Computed values

Within r²SCAN, KPt$_2$P (P6$_3$/mmc, hexagonal) is found to have a net spin moment of 0.00 μB/atom.

C$_2$H$_3$N$_2$S$_2$ (P1, triclinic) was studied in r²SCAN+D3, where its net spin moment equals 0.00 μB/atom.

Within GGA-PBE, ThUCd$_6$ (P$\bar{6}$m2, hexagonal) is found to have a net spin moment of 0.00 μB/atom.

Within r²SCAN, Cs2KYF6 (Fm-3m) is found to have a net spin moment of 0.00 μB/atom.

NiSO$_4$ (Cmcm, orthorhombic) was studied in r²SCAN+rVV10, where its net spin moment equals 0.00 μB/atom.

LiTlI$_4$ (C2, monoclinic) was studied in GGA-PBE, where its net spin moment equals 0.00 μB/atom.

Within HSE, TiGeSiO$_6$ (P1, triclinic) is found to have a net spin moment of 0.00 μB/atom.

Within r²SCAN, Rb3CeF6 (Fm-3m) is found to have a net spin moment of 0.10 μB/atom.

C$_{28}$P$_{10}$OCl$_6$ (P3, trigonal) was studied in r²SCAN+rVV10, where its net spin moment equals 0.00 μB/atom.

Mo4CP3 (P63/mmc) was studied in r²SCAN, where its net spin moment equals 0.00 μB/atom.

Within r²SCAN, VMo$_2$C$_2$ (Cmcm, orthorhombic) is found to have a net spin moment of 0.00 μB/atom.

Within r²SCAN, NbNiB$_2$ (Pnma, orthorhombic) is found to have a net spin moment of 0.00 μB/atom.

layered trirutile LiNbMoO$_6$ was studied in GGA-PBE, where its net spin moment equals 0.00 μB/atom.

Within r²SCAN+U, Co$_2$O(PO$_4$) (Pnma, orthorhombic) is found to have a net spin moment of 0.00 μB/atom.

Y$_2$Co$_9$Ni$_8$ (R$\bar{3}$m, rhombohedral) was studied in r²SCAN, where its net spin moment equals 1.01 μB/atom.

Ra$_2$SrUO$_6$ (P2$_1$/c, monoclinic) was studied in r²SCAN, where its net spin moment equals 0.00 μB/atom.

Within r²SCAN, Y$_2$MgO$_2$Br$_4$ (P2$_1$/m, monoclinic) is found to have a net spin moment of 0.00 μB/atom.

Hf3BN (P21/m) was studied in GGA-PBEsol, where its net spin moment equals 0.00 μB/atom.

Ta3SI7 (P63mc) was studied in r²SCAN+rVV10, where its net spin moment equals 0.00 μB/atom.

NbPtGe (Pnma, orthorhombic) was studied in GGA-PBE, where its net spin moment equals 0.00 μB/atom.

CaNiGa$_2$ (Cmcm, orthorhombic) was studied in r²SCAN, where its net spin moment equals 0.00 μB/atom.

Within r²SCAN+rVV10, NiO$_2$ (Pa$\bar{3}$, cubic) is found to have a net spin moment of 0.00 μB/atom.

SrCaTc$_2$O$_6$ (Pmn2$_1$, orthorhombic) was studied in r²SCAN, where its net spin moment equals 0.00 μB/atom.

Within r²SCAN, Mn$_3$FeS$_4$ (I$\bar{4}$2m, tetragonal) is found to have a net spin moment of 0.12 μB/atom.